Calculated properties

When the reaction [C8H17O3P]H* + MoO2Cl2 → [C8H17O3P]MoO2Cl* + HCl at a full inhibitor layer of octylphosphonic acid (bound by OctPO3H2 + OH* → PC8H18O3* + H2O; 4.1 per nm²) on OH-terminated amorphous SiO2 (4.1 OH nm⁻²) (supercell area of 1.45 nm²) is calculated with ωB97M-V//r2SCAN+rVV10 (remark: not checked against measurements; an unconfirmed saddle; one patch of a glass that a learned potential made; the slab has a lower form), the transition-state energy (relative to the separated reactants) is 0.26 eV and the activation barrier (from the adsorbed state) is 0.81 eV.

We ran transition-state theory on optB88-vdW//r2SCAN+rVV10 on MoCl5 adsorbed on a full inhibitor layer of (dimethylamino)trimethylsilane (bound by SiMe3(NMe2) + H* → SiC3H9* + C2H7N; 3.1 per nm²), less one molecule per cell, on monoclinic HfO2(-111) hydroxylated to 2.3 OH/nm² at terminal sites and 2.3 OH/nm² at bridging sites (at a gas pressure of 10 Pa, in a 1.31 nm² simulation cell) (remark: not checked against measurements; the reference layer relaxed to a lower form; with estimated vibrations) and found that its log10 of the equilibrium fractional coverage by the intact molecule, ignoring reactions (400 °C) is -6.6.

When MoCl5 adsorbed on a full inhibitor layer of phenylphosphonic acid (bound by PhPO3H2 → PC6H6O3* + ½ H2; 2.0 per nm²), less one molecule per cell, on clean tungsten (110) surface (supercell area of 1.48 nm²) is calculated with transition-state theory on rev-vdW-DF2//r2SCAN+rVV10 (remark: not checked against measurements; with estimated vibrations), the Arrhenius activation energy of molecular desorption (400 °C) is 6.05 eV, the log10 of the rate constant of molecular desorption in s⁻¹ (250 °C) is -39.6, the log10 of the rate constant of molecular desorption in s⁻¹ (400 °C) is -26.6 and the log10 of the rate constant of molecular desorption in s⁻¹ (550 °C) is -18.4.

When tetrakis(dimethylamido)hafnium adsorbed on a full inhibitor layer of butanethiol (bound by BuSH + NH2* → C4H9S* + NH3; 3.4 per nm²) on Si(100)-(2×1) surface with one NH2 and one H per dimer and all NH2 groups aligned on one side of the row (at a gas pressure of 10 Pa, in a 1.18 nm² simulation cell) is calculated with transition-state theory on r2SCAN+rVV10 (remark: not checked against measurements; with estimated vibrations), the log10 of the equilibrium fractional coverage by the intact molecule, ignoring reactions (250 °C) is -9.7.

We ran r2SCAN+rVV10 on the reaction [CHO2]* + Ru(tmm)(CO)3 → [CHO2]Ru(tmm)(CO)2* + CO (Ru(tmm)(CO)3 = tricarbonyl(trimethylenemethane)ruthenium) at a full inhibitor layer of HCOOH (bound by HCOOH → CHO2* + ½ H2; 6.7 per nm²), less one molecule per cell, on clean copper (111) surface (supercell area of 1.48 nm²) and found that its Bader charge of the reacting O atom at the transition state is -1.22 e, its Bader charge of the reacting Ru atom at the transition state is 0.88 e and its Bader charge of the reacting C atom at the transition state is 0.95 e.

We ran r2SCAN+rVV10 on H2 adsorbed on a full inhibitor layer of pyridine (bound by pyridine → C5H4N* + ½ H2; 4.6 per nm²) on bare Mo(110) (1.54 nm² cell) and found that its change in the cell's dipole moment on adsorption (positive if its positive end points outward) is -0.01 e Å, its change in work function on adsorption is 0.02 eV, its zero-point correction to the adsorption energy is 0.05 eV and its harmonic entropy of adsorption (250 °C, 1 bar) is -69 J/(mol K).

When methoxo(methyl)bis(methylcyclopentadienyl)hafnium adsorbed on amorphous Si2N2O with 1.7 NH2, 3.4 OH and 3.4 NH per nm² (1.18 nm² cell) is calculated with ωB97M-V//r2SCAN+rVV10 (remark: not checked against measurements; one patch of a glass that a learned potential made; the slab has a lower form), the molecular adsorption energy (negative if bound) is -1.26 eV.

When the reaction [C5H5N]* + Ru(tmm)(CO)3 → [C5H5N]Ru(tmm)(CO)2* + CO (Ru(tmm)(CO)3 = tricarbonyl(trimethylenemethane)ruthenium) at a full inhibitor layer of pyridine (bound by pyridine → C5H4N* + H*; 2.0 per nm²) on amorphous MoO3 surface bearing 4.1 OH groups per square nanometer, a model of the native oxide on Mo metal (supercell area of 1.46 nm²) is calculated with optB88-vdW//r2SCAN+rVV10 (remark: not checked against measurements; a structure isn't fully relaxed; from a constrained structure, not a true saddle; one patch of a glass that a learned potential made), the transition-state energy (relative to the separated reactants) is 1.29 eV and the activation barrier (from the adsorbed state) is 2.33 eV.

We ran optB88-vdW//r2SCAN+rVV10 on tetrakis(dimethylamido)hafnium adsorbed on a full inhibitor layer of ethanol (bound by EtOH → C2H5O* + H*; 5.1 per nm²), less one molecule per cell, on bare TiSi2(001) in the C54 phase (supercell area of 1.57 nm²) (remark: not checked against measurements; the slab has a lower form) and found that its molecular adsorption energy (negative if bound) is -1.05 eV.

We ran transition-state theory on rev-vdW-DF2//r2SCAN+rVV10 on SiCl4 adsorbed on Cl-terminated Si0.5Ge0.5(100)-(2×1) (one Cl per dimer atom) (at a gas pressure of 10 Pa, in a 1.22 nm² simulation cell) (remark: not checked against measurements; one random arrangement of the alloy) and found that its log10 of the equilibrium fractional coverage by the intact molecule, ignoring reactions (250 °C) is -10.0.

We ran r2SCAN+rVV10 on the reaction [C6H5O3P]H* + MoCl5 → [C6H5O3P]MoCl4* + HCl at a full inhibitor layer of phenylphosphonic acid (bound by PhPO3H2 → PC6H6O3* + ½ H2; 4.5 per nm²), less one molecule per cell, on bare TiN(100) (1.78 nm² cell) (remark: not checked against measurements) and found that its reaction energy (from the separated reactants to the adsorbed products) is -0.01 eV and its reaction energy (from the separated reactants to the separated products) is -0.19 eV.

When the reaction [C5H14NSi]* + Hf(NMe2)4 → NMe2* + [C5H14NSi]Hf(NMe2)3* (Hf(NMe2)4 = tetrakis(dimethylamido)hafnium) at a full inhibitor layer of (dimethylamino)trimethylsilane (bound by SiMe3(NMe2) → SiC5H14N* + ½ H2; 2.2 per nm²) on clean ruthenium (10-10) surface (at a gas pressure of 10 Pa, in a 0.92 nm² simulation cell) is calculated with transition-state theory on r2SCAN+rVV10 (remark: not checked against measurements; a structure isn't fully relaxed; crowded by its periodic images; from a constrained structure, not a true saddle; its electronic state is in doubt; r2SCAN+rVV10's magnetism here may be an artefact; with estimated vibrations), the log10 of the prefactor of the reaction from the adsorbed state in s⁻¹ (250 °C) is 8.4 and the log10 of the rate constant of the reaction from the adsorbed state in s⁻¹ (250 °C) is -24.9.

We ran r2SCAN+rVV10 on the reaction Ru(tmm)(CO)3 → RuC7H6O3* (in which the surface's O-H bond parts; Ru(tmm)(CO)3 = tricarbonyl(trimethylenemethane)ruthenium) at a full inhibitor layer of butanethiol (bound by BuSH + OH* → C4H9S* + H2O; 5.8 per nm²) on OH-terminated hexagonal La2O3(0001) at a coverage of 10.0 OH nm⁻² (supercell area of 1.20 nm²) (remark: not checked against measurements; from a constrained structure, not a true saddle; the slab has a lower form; the surface has many forms, and lower ones may exist) and found that its transition-state energy (relative to the separated reactants) is 5.21 eV, its activation barrier (from the adsorbed state) is 5.59 eV and its shift of the transition-state energy by the inhibitor (inhibited less uninhibited surface, each at its best site) is 5.40 eV.

We ran transition-state theory on rev-vdW-DF2//r2SCAN+rVV10 on the reaction O-H* + Si(nPr)(OMe)3 → O-Si(nPr)(OMe)2* + MeOH (Si(nPr)(OMe)3 = trimethoxy(propyl)silane) on OH-terminated amorphous TiO2 (4.1 OH nm⁻²) (at a gas pressure of 10 Pa, in a 1.46 nm² simulation cell) (remark: this method missed its lab check on sticking probabilities; one patch of a glass that a learned potential made; the saddle covers only part of the step; the saddle may be that of another motion) and found that its log10 of the net rate per site in s⁻¹, ignoring competing reactions (150 °C) is 1.2, its log10 of the net rate per site in s⁻¹, ignoring competing reactions (250 °C) is 0.2, its log10 of the net rate per site in s⁻¹, ignoring competing reactions (350 °C) is -0.4 and its log10 of the net rate per site in s⁻¹, ignoring competing reactions (450 °C) is -0.9.

We ran transition-state theory on HSE06-D3(BJ)//r2SCAN+rVV10 on the reaction C2H5O* + H2O → EtOH + OH* at a full inhibitor layer of ethanol (bound by EtOH + OH* → C2H5O* + H2O; 3.4 per nm²) on amorphous WO3 with 4.1 OH per nm² (a model of tungsten's native oxide) (1.46 nm² cell, gas at 10 Pa) (remark: r2SCAN+rVV10 missed its lab check on layers' densities and losses; a lower path may exist; one patch of a glass that a learned potential made; the loss may only thin the layer) and found that its log10 of the net rate per site in s⁻¹, ignoring competing reactions (150 °C) is -11.8, its log10 of the net rate per site in s⁻¹, ignoring competing reactions (250 °C) is -9.0, its log10 of the net rate per site in s⁻¹, ignoring competing reactions (350 °C) is -7.0 and its log10 of the net rate per site in s⁻¹, ignoring competing reactions (450 °C) is -5.5.

When bis(ethylcyclopentadienyl)ruthenium adsorbed on a full inhibitor layer of pyridine (bound by pyridine → pyridine*; 1.9 per nm²) on non-crystalline RuO2 skin on Ru(0001) carrying 3.8 OH groups per nm² (native oxide of ruthenium, modelled) (at a gas pressure of 10 Pa, in a 1.57 nm² simulation cell) is calculated with transition-state theory on rev-vdW-DF2//r2SCAN+rVV10 (remark: not checked against measurements; its electronic state is in doubt; one patch of a glass that a learned potential made; the reference layer relaxed to a lower form; with estimated vibrations), the log10 of the equilibrium fractional coverage by the intact molecule, ignoring reactions (250 °C) is -6.1.

When the reaction C8H11O3Si* + H2 → C8H12O3Si + H* at a full inhibitor layer of trimethoxy(phenyl)silane (bound by SiPh(OMe)3 + H* → SiC8H11O2* + CH4O; 1.8 per nm²) on amorphous Al2O3 with 7.2 OH per nm² (1.11 nm² cell, gas at 10 Pa) is calculated with transition-state theory on rev-vdW-DF2//r2SCAN+rVV10 (remark: r2SCAN+rVV10 missed its lab check on layers' densities and losses; one patch of a glass that a learned potential made; other bonds change too; the slab has a lower form; with estimated vibrations), the Arrhenius activation energy of desorption of the gaseous product (250 °C) is 1.48 eV and the log10 of the rate constant of desorption of the gaseous product in s⁻¹ (250 °C) is 7.0.

When the reaction [C8H17O3P]H* + Hf(NMe2)4 → [C8H17O3P]Hf(NMe2)3* + HNMe2 (Hf(NMe2)4 = tetrakis(dimethylamido)hafnium) at a full inhibitor layer of octylphosphonic acid (bound by OctPO3H2 + NH2* → PC8H18O3* + NH3; 4.3 per nm²), less one molecule per cell, on a-Si3N4 with 4.3 NH2/nm² and 4.3 NH/nm² (supercell area of 1.16 nm²) is calculated with optB88-vdW//r2SCAN+rVV10 (remark: not checked against measurements; from a constrained structure, not a true saddle; its edge-sharing tetrahedra may be unusually reactive; one patch of a glass that a learned potential made; the reference layer relaxed to a lower form; the slab has a lower form), the transition-state energy (relative to the separated reactants) is 0.34 eV and the activation barrier (from the adsorbed state) is 1.26 eV.

When tricarbonyl(trimethylenemethane)ruthenium adsorbed on clean rhodium (111) surface (supercell area of 0.99 nm²) is calculated with RPBE//r2SCAN+rVV10 (remark: not checked against measurements; its electronic state is in doubt; r2SCAN+rVV10's magnetism here may be an artefact), the molecular adsorption energy (negative if bound) is -0.77 eV.